wurtzite ZnO (P63mc), Cu on Zn's site next to a vacancy of O, charge 0, spin 1/2, about Cs symmetry by DFT-HSE06 (remark: this charge is never the stable one) => net spin on all the Cu atoms 0.78 electrons, net spin on all the O atoms 0.22 electrons, net spin on all the Zn atoms 0.00 electrons